formula  symmetry  functional  remark  formation energy [eV per atom]
orthorhombic GaAl$_2$Zn$_3$Y$_6$  Immm  DFT-LDA  doubtful: it includes the strain energy of another functional's geometry  -0.5